Simulation summary

crystal	symmetry	case	functional	remark	result
CdSnAsP	I212121	-	r2SCAN meta-GGA	-	computed Kane energy at the minimum direct band gap 4.08 eV
RaAg2GeS4	I222	(100) surface	r2SCAN+rVV10	-	ionization potential (IP) 5.13 eV
Mg2RhAg	P4/mmm	-	isotropic Eliashberg theory in r2SCAN	-	r2SCAN superconducting transition temperature from isotropic Eliashberg theory including any spin-orbit correction 0.0 K
Nd3ZnO	I4/mcm	without spin polarization	r2SCAN meta-GGA	4f levels left out	computed energy gap 0.00 eV
orthorhombic indium monosulfide	Pnnm	-	full matrix elements in PBEsol, on HSE06's bands	-	hole mobility calculated with full matrix elements 120 cm² V⁻¹ s⁻¹
MgGeAs2	I-42d	-	r2SCAN+rVV10	-	static k value 12.0
ordered MgSn0.5Si0.5As2	I-4	-	r2SCAN meta-GGA	-	density ρ 4.04 g/cm³; E_compound − E_competing phases 3 meV atom⁻¹; E_coh per atom 3.26 eV per atom
Gd2MgO4	Pnma	-	r2SCAN, with HSE06's ε∞	-	maximum phonon frequency ω_max at Γ (with NAC) 703 cm⁻¹
Zr4CuGe	P4/mcc	-	r2SCAN meta-GGA	-	r2SCAN electron-phonon resistivity at 300 K in the lowest-resistivity direction 63.79 μΩ·cm; r2SCAN electrical resistivity anisotropy ratio (max/min) 2.38; ρ_ph(77 K) from Ziman's formula with r2SCAN 18.31 μΩ·cm; r2SCAN relative temperature coefficient of the electron-phonon resistivity, d(ln ρ)/dT, at 300 K 0.354 % per K; Drude relaxation time at 300 K (r2SCAN) 5.1 fs; plasma energy ħω_p (r2SCAN) 3.03 eV
Ba2GaGe	Amm2	-	r2SCAN meta-GGA	the magnetic order is undecided	magnetic moment 0.15 μB per atom
Y4ZrN5	I4/mmm	-	r2SCAN meta-GGA	-	compression modulus 183 GPa
ilmenite-type zinc metagermanate	R-3	-	r2SCAN meta-GGA	-	density ρ 6.26 g/cm³; E_compound − E_competing phases 16 meV atom⁻¹; E_coh per atom 4.53 eV per atom
Pr3HfSb5	P63/mcm	-	r2SCAN meta-GGA	-	density ρ 7.96 g/cm³; E_compound − E_competing phases 26 meV atom⁻¹; density of states at the Fermi energy 0.36 per eV per atom
Tm3Ni2Ga9	Immm	-	r2SCAN meta-GGA	-	modulus of rigidity 64 GPa; Young's modulus E 157 GPa
Y4MnSe7	Cm	-	r2SCAN meta-GGA	-	volume 25.1 Å3/atom
ZnMnTi2O6	R3	-	Meep, on r2SCAN+U with the gap of HSE06	-	wire-grid PER at 248 nm 17.1 dB; 248 nm transmittance as a wire-grid polarizer 53 %